DFT (LDA) gives Rb2PbPBr [Cmmm] a calculated band gap of 0.0 eV.

MACE-MPA-0 (machine-learned potential) gives CSn3O8 [R3m] a formation energy of -1.1 eV/atom.